{"formula": "gaseous CFBr2I⁻", "case": "doublet, anion of: dibromofluoroiodomethane", "xc": "ωB97X-D3(BJ)", "ZPE [eV]": 0.201, "lowest normal-mode frequency (harmonic) [1/cm]": 48, "maximum harmonic vibrational wavenumber [1/cm]": 1050}
{"formula": "gaseous Cu(NH2)(acac)⁺", "case": "singlet, cation of: (acetylacetonato)(amido)copper", "xc": "ωB97X-D3(BJ)", "remark": "a ground state's spin is unsure", "ZPE [eV]": 3.751}
{"formula": "gaseous ZrCl3(OSiH3)⁺", "case": "doublet, cation of: trichloro(siloxo)zirconium", "xc": "ωB97X-D3(BJ)", "ZPE [eV]": 0.909}
{"formula": "gaseous Sb(SiH3)", "case": "name: (silyl)antimony", "xc": "ωB97X-D3(BJ)", "ZPE [eV]": 0.668, "lowest normal-mode frequency (harmonic) [1/cm]": 334, "maximum harmonic vibrational wavenumber [1/cm]": 2238}
{"formula": "gaseous B(SiH3)3⁺", "case": "doublet, rearranged, cation of: tris(silyl)borane", "xc": "ωB97X-D3(BJ)", "ZPE [eV]": 2.130}
{"formula": "gaseous YCl2", "case": "name: yttrium dichloride", "xc": "ωB97X-D3(BJ)", "ZPE [eV]": 0.050}
{"formula": "gaseous CClI2", "case": "name: chlorodiiodomethyl radical", "xc": "ωB97X-D3(BJ)", "ZPE [eV]": 0.153}
{"formula": "gaseous RhCp(CO)(PMe3)", "case": "name: carbonyl(cyclopentadienyl)(trimethylphosphine)rhodium", "xc": "ωB97X-D3(BJ)", "ZPE [eV]": 5.694}